First-principles data

We ran HSE06 on Nb-substituted orthorhombic Pca2_1 Hf0.5Zr0.5O2 (Nb on 12.5% of cation sites) compensated by vacancies on 3.12% of cation sites (zero stress, one Zr14Hf13Nb4O64 special quasirandom structure (SQS)) and found that its mean static permittivity (at fixed strain) is 25.6, its static permittivity along the long axis a (at fixed strain) is 21.7, its static permittivity along b (at fixed strain) is 26.1 and its static permittivity along the polar axis c (at fixed strain) is 28.9.
When P21/c ZrO2 co-doped with 3.12% La and 3.12% Ga on the cation sublattice, charge-compensated by vacancies on 1.56% of O sites (zero stress, one Zr30LaGaO63 special quasirandom structure (SQS)) is calculated with HSE06, the mean static permittivity (at fixed strain) is 20.0, the lowest principal static permittivity (at fixed strain) is 17.3, the middle principal static permittivity (at fixed strain) is 20.8 and the highest principal static permittivity (at fixed strain) is 22.0.